At the r2SCAN level, KLuO2 (space group #166) (T = 600 K) shows a lattice thermal conductivity (a) of 5.8 W/(m K), a lattice thermal conductivity (b) of 5.8 W/(m K) and a lattice thermal conductivity (c) of 2.0 W/(m K).

According to r2SCAN, CdGeAsP (space group Cc) (at 300 K) has a lattice thermal conductivity (a) of 8.6 W/(m K), a lattice thermal conductivity (b) of 8.0 W/(m K) and a lattice thermal conductivity (c) of 8.4 W/(m K).

According to r2SCAN, K3Ho(PO4)2 (space group #11) (T = 300 K) has a lattice thermal conductivity (a) of 1.0 W/(m K), a lattice thermal conductivity (b) of 1.7 W/(m K) and a lattice thermal conductivity (c) of 1.5 W/(m K).

According to r2SCAN, Ca2MgWO6 (space group P21/c) (at 600 K) has a lattice thermal conductivity of 2.8 W/(m K), an isotopically pure lattice thermal conductivity of 2.8 W/(m K), a lattice thermal conductivity in 100 nm grains of 2.4 W/(m K), a lattice thermal diffusivity of 0.83 mm²/s, an isochoric heat capacity of 3.32 MJ/(m³ K) and a heat capacity weighted anharmonic linewidth percent of frequency of 5.0.

According to r2SCAN+rVV10, LaMg3Sb3 (space group #148) (T = 300 K) has a lattice thermal conductivity (a) of 3.3 W/(m K), a lattice thermal conductivity (b) of 3.3 W/(m K) and a lattice thermal conductivity (c) of 3.9 W/(m K).

According to r2SCAN+rVV10, Cu2CrS4 (space group I-42m) (at 600 K) has a lattice thermal conductivity (a) of 5.3 W/(m K), a lattice thermal conductivity (b) of 5.3 W/(m K) and a lattice thermal conductivity (c) of 0.99 W/(m K).

At the r2SCAN level, HfTi2Pt4Sb4 (space group #121) (T = 600 K) shows a lattice thermal conductivity (a) of 4.7 W/(m K), a lattice thermal conductivity (b) of 4.7 W/(m K) and a lattice thermal conductivity (c) of 4.7 W/(m K).

At the r2SCAN level, δ1-lithium zinc phosphate (T = 300 K) shows a lattice thermal conductivity of 7.3 W/(m K), an isotopically pure lattice thermal conductivity of 7.4 W/(m K), a lattice thermal conductivity in 100 nm grains of 3.9 W/(m K), a lattice thermal diffusivity of 3.1 mm²/s, an isochoric heat capacity of 2.34 MJ/(m³ K) and a heat capacity weighted anharmonic linewidth percent of frequency of 1.8.

At the r2SCAN+U level, BaFe4O7 (space group #176) (T = 600 K) shows a lattice thermal conductivity (a) of 2.4 W/(m K), a lattice thermal conductivity (b) of 2.4 W/(m K) and a lattice thermal conductivity (c) of 2.1 W/(m K).

At the r2SCAN level, calcium aluminum pentahydride (space group #14) (T = 300 K) shows a lattice thermal conductivity of 5.3 W/(m K), an isotopically pure lattice thermal conductivity of 5.3 W/(m K), a lattice thermal conductivity in 100 nm grains of 3.8 W/(m K), a lattice thermal diffusivity of 2.9 mm²/s, an isochoric heat capacity of 1.79 MJ/(m³ K) and a heat capacity weighted anharmonic linewidth percent of frequency of 2.2.

According to r2SCAN+rVV10, niobium oxide dibromide (space group #5) (T = 300 K) has a lattice thermal conductivity of 7.9 W/(m K), an isotopically pure lattice thermal conductivity of 7.9 W/(m K), a lattice thermal conductivity in 100 nm grains of 6.0 W/(m K), a lattice thermal diffusivity of 4.9 mm²/s, an isochoric heat capacity of 1.62 MJ/(m³ K) and a heat capacity weighted anharmonic linewidth percent of frequency of 1.8.

At the r2SCAN level, SrMgAsF (space group #129) (T = 600 K) shows a lattice thermal conductivity of 2.6 W/(m K), an isotopically pure lattice thermal conductivity of 2.6 W/(m K), a lattice thermal conductivity in 100 nm grains of 2.1 W/(m K), a lattice thermal diffusivity of 1.3 mm²/s, an isochoric heat capacity of 1.95 MJ/(m³ K) and a heat capacity weighted anharmonic linewidth percent of frequency of 4.1.